* short-circuited Mo(110)/Pca2_1-Hf<sub>0.5</sub>Zr<sub>0.5</sub>O<sub>2</sub>(001)/Mo(110) heterostructure, 8 cation planes thick, ordered alloy, bcc Mo strained to fit the film, abrupt single-domain model, polarization counted from cubic fluorite, with Nb in place of all the outermost cations and 1/2 O added for each outermost cation at its top interface, polarized away from the top interface: r2SCAN+rVV10 (remark: not checked against measurements) out-of-plane polarization at the film center normalized to the bulk value 89 %
* short-circuited W(110)/Pca2_1-Hf<sub>0.5</sub>Zr<sub>0.5</sub>O<sub>2</sub>(001)/W(110) heterostructure, 8-cation-layer monodomain film, cation-ordered, sharp interfaces, bcc W electrodes strained to the film lattice, 1/6 excess O per terminal cation at the top interface, P referenced to cubic fluorite and directed toward the top electrode: r2SCAN+rVV10 (remark: not checked against measurements) out-of-plane polarization at the film center normalized to the bulk value 106 %
* tetragonal-phase (P4mm) PbTiO<sub>3</sub>(001) with SrO-terminated SrRuO<sub>3</sub>(001) top and bottom contacts shorted together, 17 cation planes thick, ending in TiO2, cubic perovskite SrRuO3 strained to fit the film, abrupt single-domain model, with Hf in place of all the outermost cations at its top interface, polarized away from the top interface: r2SCAN+rVV10 (remark: not checked against measurements; carriers spilled into the film in r2SCAN+rVV10, so barriers and fields reflect a pinned band edge, not the interface) out-of-plane polarization at the film center normalized to the bulk value 71 %
* a shorted capacitor of wurtzite Al0.67Sc0.33N (0001) between Al(111) electrodes, 8 cation planes thick, ordered alloy with zigzag chains of the rarer cation, fcc Al strained to fit the film, abrupt single-domain model, with 1 N added for each outermost cation at its top interface, polarized away from the top interface: r2SCAN+rVV10 (remark: not checked against measurements; an electrode reconstructed) out-of-plane polarization at the film center normalized to the bulk value 97 %